Computed values

We ran DFT (PBEsol) on neutral Ga_Al in intermetallic LaPdGa2Al4 in #123 (32-atom host supercell) and found that its electronic density of states near the Fermi level (within about 0.4 eV) is 0.242 states/eV per atom.
When the aluminum niobium carbide AlNb2C in #8 is calculated with PET-OMAD-S (machine-learned potential), the volume is 14 Å³/atom.
When neutral Vac_Li in intermetallic LiZr3 in #139 (32-atom host supercell) is calculated with r2SCAN meta-GGA, the electronic density of states near the Fermi level (within about 0.4 eV) is 1.071 states/eV per atom.
When a neutral Pt vacancy in SrPtAl6 in P4/mmm (32-atom cell, from the pure elements) is calculated with DFT (PBEsol), the defect formation energy is 4.0 eV.